Formula & Space group & System & Functional & Remark & Ionization potential [eV] \\
\hline
MgAgCl$_{3}$ (10-11) & R-3 & t$_{film}$ = 10.7 Å & DFT (r2SCAN) & - & 7.3 \\
ordered AlAs$_{0.4}$Sb$_{0.6}$ (010) & Cm & t$_{film}$ = 8.4 Å & MS2 & - & 5.3 \\
Zn$_{2}$HfO$_{4}$ (010) & Pbam & t$_{film}$ = 9.6 Å & DFT (r2SCAN) & - & 6.1 \\
ordered Cs$_{0.5}$Li$_{0.5}$Cl (100) & P4/nmm & t$_{film}$ = 12.1 Å & MS2 & - & 6.4 \\
ordered PtS$_{0.75}$Se$_{1.25}$ & - & sheet & DFT (PBEsol) & doubtful & 5.8 \\
RbNdS$_{2}$ (11-20) & R-3m & t$_{film}$ = 4.1 Å & MGGAC & - & 5.2 \\
W$_{2}$Mo$_{3}$S$_{9}$Se & Cm & sheet, 1L nanosheet & rVV10 & doubtful & 5.8 \\
Ba2CaF6 & Immm & (010) surface, 8.9 Å film & HISS & - & 8.6 \\
KLi$_{2}$F$_{3}$ (100) & I4/mmm & t$_{film}$ = 3.8 Å & DFT (r2SCAN) & - & 7.5 \\
PbB2Se4 & I422 & (100) surface, 14.8 Å film & DFT-LDA & - & 5.7 \\
Hf2ZrS4Te2 & C2/m & sheet, 1 layer & HSE06+D3 & - & 5.4 \\
RbZnI$_{3}$ (001) & C2/m & t$_{film}$ = 17.5 Å & DFT-LDA & - & 5.8 \\
AlBNP (11-20) & P3m1 & t$_{film}$ = 6.3 Å & hybrid DFT (HSE06) & - & 5.8 \\
GaAl$_{4}$PAs$_{4}$ (010) & Cm & t$_{film}$ = 6.0 Å & GAM & - & 5.2 \\
BeCu$_{2}$I$_{4}$ (101) & I-42m & t$_{film}$ = 15.8 Å & SG4 & - & 5.2 \\
Ga$_{2}$S$_{2}$Te (010) & Cc & t$_{film}$ = 13.9 Å & hybrid DFT (HSE06) & - & 6.1 \\
SrMgH$_{4}$ (010) & Cmc2$_{1}$ & t$_{film}$ = 6.6 Å & hybrid DFT (HSE06) & - & 5.9 \\
ordered In$_{0.5}$Ga$_{0.5}$N & - & (100) film, thickness ≈ 8 Å, indexed as {11-20} in the underlying hexagonal cell, Sc substituted for the outermost In & HISS & - & 5.4 \\
SnTeS$_{4}$ & - & neutral Sn vacancy in a sheet, supercell of 36 atoms & HISS+SOC & doubtful & 6.9 \\
Cs$_{2}$Tl$_{3}$Cl$_{5}$ (100) & C2/m & t$_{film}$ = 6.7 Å & hybrid DFT (HSE06) & - & 5.9 \\
CaMgSbI & R-3m & sheet, 1 layer & HSE12+SOC & - & 5.5 \\
CdZnSSe (110) & Pmn2$_{1}$ & t$_{film}$ = 14.0 Å & hybrid DFT (HSE06) & - & 6.4 \\
LaTiO$_{3}$ (001) & C2/m & t$_{film}$ = 11.7 Å & DFT (PBEsol) & - & 2.6 \\
MgHg$_{2}$Te$_{3}$ (010) & Imm2 & t$_{film}$ = 6.9 Å & DFT (PBEsol) & - & 5.4 \\